DFT results

| compound | space group | functional | remark | formation energy [eV per atom] |
|---|---|---|---|---|
| double perovskite ZnSr₂TeO₆ | I4/m, #87 | GGA-PBEsol | - | -2.12 |
| SnGaMn₆ | P6̄m2, #187 | SevenNet-l3i5 (machine-learned potential) | - | 0.06 |
| ZrSiC₂ | P3m1, #156 | MACE-MPA-0+D3(BJ) (machine-learned potential) | - | 0.03 |
| MnVPb₃O₈ | R3m, #160 | GGA-PBEsol | - | -1.67 |
| Ga₃InAl₂N₃P₃ | P31m, #157 | r²SCAN | - | -0.56 |
| CdPbSSe | Pmm2, #25 | r²SCAN | doubtful: it includes the strain energy of another functional's geometry | -0.60 |
| Al₂BiLaO₆ | Imm2, #44 | MACE-MPA-0 (machine-learned potential) | - | -2.83 |
| Na2TaNbO6 | R3 | SevenNet-0+D3(BJ) (machine-learned potential) | - | -2.61 |